HSE06 with spin–orbit coupling gives electrons in PtIn6Si2O9 (space group Fm-3m) a thermopower S with 1e+18 carriers/cm³ at 900 K of -614 uV/K, a thermopower S with 1e+19 carriers/cm³ at 900 K of -416 uV/K, a thermopower S with 1e+20 carriers/cm³ at 900 K of -225 uV/K and a thermopower S with 1e+21 carriers/cm³ at 900 K of -76 uV/K.
r2SCAN+rVV10 predicts that AlSe$_{2}$Tl (space group I4/mcm) has a calculated band gap of 0.81 eV.
r²SCAN predicts that MgPPt$_{5}$ (space group P4/mmm) has a critical temperature T$_{c}$ (Coulomb pseudopotential μ* = 0.10) of 0.00 K and a critical temperature T$_{c}$ (Coulomb pseudopotential μ* = 0.16) of 0.00 K.
r2SCAN with spin–orbit coupling gives electrons in LaO$_{6}$RhTe (space group P$\bar{3}$1c) a thermopower S with 1e+18 carriers/cm³ at 300 K of -750 uV/K, a thermopower S with 1e+19 carriers/cm³ at 300 K of -552 uV/K, a thermopower S with 1e+20 carriers/cm³ at 300 K of -353 uV/K and a thermopower S with 1e+21 carriers/cm³ at 300 K of -153 uV/K.
r2SCAN and HSE06 predicts that beta-CuNa$_{2}$O$_{7}$P$_{2}$ has an ε$_{s}$ of 4.9.
r²SCAN predicts that Zr3NbC2N2 (space group R-3m) has an electron–phonon coupling constant λ of 0.73, a partial λ of the lowest three phonon branches relative to λ$_{tot}$ of 25 %, a T$_{c}$ of 9.8 K, an anisotropic superconducting transition temperature of 10 K, a McMillan superconducting critical temperature of 11 K and an Allen–Dynes T$_{c}$ of 11 K.
r²SCAN predicts that Hg2GeSiP4 (space group I-4) (remark: without LO-TO splitting) has a highest phonon wavenumber at q = 0 (without LO–TO splitting) of 459 cm⁻¹.
r2SCAN+rVV10 gives S$_{6}$Sb$_{3}$Te (space group P2$_{1}$/m) a Δa/a (%) per 1% ΔV/V of 0.01, a per cent change in b-axis length for a unit-cell volume change of 1 per cent of 0.12 and a Δc/c (%) per 1% ΔV/V of 0.55.
r²SCAN gives LaMgNbO$_{6}$Sr (space group I$\bar{4}$) a highest frozen-ion linear electro-optic coefficient of 0.78 pm/V.
HSE06 with spin–orbit coupling gives electrons in Sr2Sc2O5 (space group C2/m) a thermopower S with 1e+18 carriers/cm³ at 300 K of -556 uV/K, a thermopower S with 1e+19 carriers/cm³ at 300 K of -359 uV/K, a thermopower S with 1e+20 carriers/cm³ at 300 K of -175 uV/K and a thermopower S with 1e+21 carriers/cm³ at 300 K of -49 uV/K.
r²SCAN predicts that forsterite (Mg$_{2}$O$_{4}$Si) (space group Pnma) has a ∂P$_{a}$/∂T at constant strain at 300 K of 3.2 MPa/K, a ∂P$_{b}$/∂T at constant strain at 300 K of 3.6 MPa/K and a thermal pressure coefficient along the c axis at 300 K of 3.7 MPa/K.
r2SCAN with spin–orbit coupling gives holes in Sm2(CN2)3 (space group C2/m) a thermopower S with 1e+18 carriers/cm³ at 300 K of 643 uV/K, a thermopower S with 1e+19 carriers/cm³ at 300 K of 445 uV/K, a thermopower S with 1e+20 carriers/cm³ at 300 K of 250 uV/K and a thermopower S with 1e+21 carriers/cm³ at 300 K of 90 uV/K.
r2SCAN+U gives AlCoLa$_{2}$O$_{6}$ (space group R$\bar{3}$) a distance between the nearest aluminum and oxygen atoms of 1.90 Å, a distance between the nearest cobalt and oxygen atoms of 1.92 Å and a distance between the nearest lanthanum and oxygen atoms of 2.49 Å.
r²SCAN gives Ca$_{6}$GeO$_{8}$ (space group Fm$\bar{3}$m) a F$_{vib}$ including zero-point energy at 50 K of 60 meV per atom, a F$_{vib}$ including zero-point energy at 100 K of 59 meV per atom, a F$_{vib}$ including zero-point energy at 200 K of 51 meV per atom, a F$_{vib}$ including zero-point energy at 298 K of 36 meV per atom, a F$_{vib}$ including zero-point energy at 600 K of -50 meV per atom and a F$_{vib}$ including zero-point energy at 1000 K of -219 meV per atom.
r2SCAN+rVV10 predicts that Ag2SnTe3 (space group Cmc21) (at 300 K) has a frequency below which phonons contribute 50% of κ$_{L}$ of 20 cm⁻¹ and a frequency below which phonons contribute 90% of κ$_{L}$ of 71 cm⁻¹.
r2SCAN+rVV10 predicts that Ga$_{4}$GeSb$_{2}$Te (space group I$\bar{4}$2m) (for T = 300 K) has a lattice contribution to the thermal conductivity of 13 W/m-K, a lattice contribution to thermal conductivity in the isotopically pure limit of 14 W/m-K, a polycrystalline lattice thermal conductivity (100 nm grain size) of 5.9 W/m-K, a phonon thermal diffusivity D$_{ph}$ of 9.4 mm²/s, a constant-volume heat capacity of 1.44 MJ/(m³ K) and an anharmonic phonon linewidth as a percentage of phonon frequency (weighted by heat capacity) of 0.76.